* In5AlP4As2 in P3m1, +2.4% biaxial strain in the (0001) plane: HSE06 (remark: without LO-TO splitting) top zone-centre optical mode 424 1/cm
* ordered In0.5Ga0.5Sb in R3m: PBEsol (remark: without LO-TO splitting) top zone-centre optical mode 210 1/cm
* Mn2B2Si in Cmmm, biaxially strained by -2.4% in the (001) plane: PET-OMat-S (machine-learned potential) (remark: doubtful: it relaxed to a cell whose proportions differ from the given one's by over 8%; without LO-TO splitting) top zone-centre optical mode 908 1/cm
* ZrTaIr2 in Pm: SevenNet-l3i5 (machine-learned potential) (remark: without LO-TO splitting) top zone-centre optical mode 183 1/cm
* NaAg2AlCl6 in R3: PET-OMat-S (machine-learned potential) (remark: without LO-TO splitting) top zone-centre optical mode 316 1/cm
* Cs2GeP2 in Ibam: r2SCAN (remark: without LO-TO splitting) top zone-centre optical mode 357 1/cm
* TaVGe in Fmmm: PET-MAD-S 1.6 (machine-learned potential) (remark: without LO-TO splitting) top zone-centre optical mode 325 1/cm
* EuAgSF in P4/nmm: HSE06 (remark: without LO-TO splitting) top zone-centre optical mode 308 1/cm
* Hg4Zn3Se2Te5 in R3m, biaxially strained by +1.6% in the (11-20) plane: PET-OMAD-S (machine-learned potential) (remark: without LO-TO splitting) top zone-centre optical mode 205 1/cm
* Sr3Sc2O5Se in P4/mmm: MACE-MPA-0 (machine-learned potential) (remark: without LO-TO splitting) top zone-centre optical mode 679 1/cm
* VPd in Pmma, under uniaxial strain of +1.5% in the [100] direction: MACE-MPA-0 (machine-learned potential) (remark: without LO-TO splitting) top zone-centre optical mode 186 1/cm
* B5PAsSb3 in R3m, +1.5% (10-10) biaxial strain, out-of-plane dimension fixed: CHGNet 0.3.0 (machine-learned potential) (remark: without LO-TO splitting) top zone-centre optical mode 776 1/cm
* ilmenite-type NaNbO3 in R-3: PBEsol (remark: without LO-TO splitting) top zone-centre optical mode 778 1/cm
* Ti4HfC4 in I4/m: MACE-MPA-0 (machine-learned potential) (remark: without LO-TO splitting) top zone-centre optical mode 645 1/cm
* C15 TiCr2, sheared by +3.38% between the [001] and [110] axes: HSE06 (remark: without LO-TO splitting) top zone-centre optical mode 409 1/cm
* BaCaAuP in F-43m: SevenNet-l3i5 (machine-learned potential) (remark: without LO-TO splitting) top zone-centre optical mode 139 1/cm